DFT results

Calculations on a neutral missing Ge atom (v_Ge) in a sheet of GeSb2Se4 (28-atom supercell, referenced to the pure elements) with optB88-vdW (remark: doubtful: it includes the strain energy of another functional's geometry) yield a formation energy of 1.74 eV.

Calculations on a neutral Ga vacancy (site 1 of 3) in Ga3B4As7 (Cm) (42-atom cell, from the pure elements) with SevenNet-l3i5 (machine-learned potential) yield a formation energy of 0.65 eV.

Calculations on a neutral missing N atom (v_N) in AlBN2 (P-4m2, no. 115) (32-atom supercell, referenced to the pure elements) with GGA-PBEsol (remark: doubtful: it includes the strain energy of another functional's geometry) yield a formation energy of 4.10 eV.

Calculations on a neutral Co vacancy in CoNiB2 (Amm2) (24-atom cell, from the pure elements) with MACE-MPA-0 (machine-learned potential) yield a formation energy of 1.33 eV.

Calculations on neutral interstitial S (S_i) in Mg6S5Se (P3m1, no. 156) (36-atom supercell, referenced to the pure elements) with GGA-PBEsol yield a formation energy of 1.14 eV.

With GGA-PBEsol, we obtain for a neutral Cu vacancy (site 1 of 2) in PdCu2O4 (C2/c) (28-atom cell, from the pure elements) a formation energy of 3.06 eV.

Calculations on a neutral missing Al atom (v_Al) in LaYAl2O6 (R32, no. 155) (40-atom supercell, referenced to the pure elements) with PET-OMat-S+D3(BJ) (machine-learned potential) yield a formation energy of 12.03 eV.

With DFT-LDA, we obtain for a neutral missing As atom (v_As) (site 2 of 2) in ordered Ga0.5Al0.5As (C222, no. 21) (24-atom supercell, referenced to the pure elements) (remark: doubtful: it includes the strain energy of another functional's geometry) a formation energy of 3.80 eV.

With DFT-LDA, we obtain for neutral Ge on the Mg site (Ge_Mg) in MgGeO3 (R32, no. 155) (40-atom supercell, referenced to the pure elements) (remark: doubtful: it includes the strain energy of another functional's geometry) a formation energy of 4.60 eV.

With GGA-PBE, we obtain for a neutral missing C atom (v_C) (next to 6 Nb) in ordered Ta0.5Nb0.5C (P-6m2, no. 187) (32-atom supercell, referenced to the pure elements) a formation energy of 1.04 eV.

With PBE+D3(BJ), we obtain for a neutral Se vacancy (site 3 of 3) in In4Se3S (P3m1) (32-atom cell, from the pure elements) a formation energy of 2.21 eV.

Calculations on the neutral O interstitial (O_i) in GeS2 (P42/nmc, no. 137) (24-atom cell, S-rich growth conditions) with PBE+D3(BJ) yield a formation energy of -0.30 eV.

With GGA-PBE, we obtain for a neutral missing Ca atom (v_Ca) in CaCu2O3 (Pmmn, no. 59) (24-atom supercell, referenced to the pure elements) a formation energy of 6.83 eV.

Calculations on a neutral missing Ti atom (v_Ti) in Pb3ZrTi2O9 (Cmm2, no. 35) (30-atom supercell, referenced to the pure elements) with GGA-PBEsol yield a formation energy of 11.66 eV.

Calculations on neutral Ga on the Al site (Ga_Al) in ordered Ga0.5Al0.5P (R3m, no. 160) (28-atom supercell, referenced to the pure elements) with GGA-PBE yield a formation energy of 0.42 eV.

With revPBE, we obtain for a neutral missing O atom (v_O) (site 6 of 6) in MgZn2O3 (P3m1, no. 156) (36-atom supercell, referenced to the pure elements) (remark: doubtful: it includes the strain energy of another functional's geometry) a formation energy of 3.19 eV.

With GGA-PBEsol, we obtain for a neutral missing O atom (v_O) (site 2 of 4) in BaSrTi2O6 (P4mm, no. 99) (30-atom supercell, referenced to the pure elements) a formation energy of 5.29 eV.

With PET-OMat-S (machine-learned potential), we obtain for neutral Sr on the Ba site (Sr_Ba) (next to 8 Ba) in ordered Ba0.75Sr0.25 (Fm-3m, no. 225) (32-atom cell, Ba-rich growth conditions) a formation energy of 0.02 eV.

With r²SCAN, we obtain for neutral Ir on the Al site (Ir_Al) in Ir3Al (Pm-3m, no. 221) (32-atom cell, Ir-rich growth conditions) a formation energy of -0.69 eV.

Calculations on neutral Cu on the Si site (Cu_Si) in ThCu2Si2 (I4/mmm, no. 139) (25-atom supercell, referenced to the pure elements) with GGA-PBEsol yield a formation energy of 0.83 eV.

With PET-OMat-S (machine-learned potential), we obtain for a neutral missing P atom (v_P) (next to 2 Al and 2 Ga) in GaAl3P3As (Cm, no. 8) (32-atom supercell, -1% in-plane biaxial strain, (001)-oriented in the ordered crystal's frame, pure-element reservoirs) a formation energy of 3.28 eV.

With r²SCAN, we obtain for a neutral missing Ta atom (v_Ta) in TiTaSi4 (F222, no. 22) (48-atom supercell, referenced to the pure elements) a formation energy of 3.70 eV.

Calculations on neutral As on the Nb site (As_Nb) (site 2 of 3) in ordered NbAs0.25P0.75 (C2, no. 5) (32-atom supercell, referenced to the pure elements) with r2SCAN+D3(BJ) (remark: doubtful: it includes the strain energy of another functional's geometry) yield a formation energy of 4.46 eV.

Calculations on a neutral missing S atom (v_S) (site 4 of 6) in CdZn2S3 (P3m1, no. 156) (36-atom supercell, referenced to the pure elements) with MACE-MPA-0+D3(BJ) (machine-learned potential) yield a formation energy of 2.35 eV.

Calculations on the neutral C interstitial (C_i) in Al7Mo (Pm-3, no. 200) (32-atom supercell, referenced to the pure elements) with optB86b-vdW (remark: doubtful: it includes the strain energy of another functional's geometry) yield a formation energy of 1.24 eV.

Calculations on a neutral Re-on-S antisite in ReSTe (I-4m2) (24-atom cell, from the pure elements) with r²SCAN yield a formation energy of 5.14 eV.

With DFT-LDA, we obtain for neutral N on the Br site (N_Br) in HfNBr (Pmmn, no. 59) (24-atom supercell, referenced to the pure elements) (remark: doubtful: it includes the strain energy of another functional's geometry) a formation energy of 5.59 eV.

With revPBE+D3(BJ), we obtain for neutral interstitial O (O_i) in ordered Ge0.75Si0.25O2 (Cmmm, no. 65) (24-atom supercell, referenced to the pure elements) (remark: doubtful: it includes the strain energy of another functional's geometry) a formation energy of 3.54 eV.

Calculations on a neutral missing Ti atom (v_Ti) in spinel LiTi2S4 (28-atom supercell, referenced to the pure elements) with GGA-PBEsol yield a formation energy of 4.39 eV.

Calculations on a neutral Se-on-Pd antisite in PdSeS (Pca21) (24-atom cell, from the pure elements) with GGA-PBE (remark: doubtful: it includes the strain energy of another functional's geometry) yield a formation energy of 1.82 eV.

With DFT-LDA, we obtain for a neutral missing Se atom (v_Se) (site 5 of 5) in Bi6TeSe5 (P3m1, no. 156) (36-atom supercell, referenced to the pure elements) (remark: doubtful: it includes the strain energy of another functional's geometry) a formation energy of 1.77 eV.

With GGA-PBEsol, we obtain for a neutral missing O atom (v_O) (next to 2 Mg and 2 Zr) in Mg2ZrO4 (Imma, no. 74) (28-atom supercell, referenced to the pure elements) a formation energy of 6.75 eV.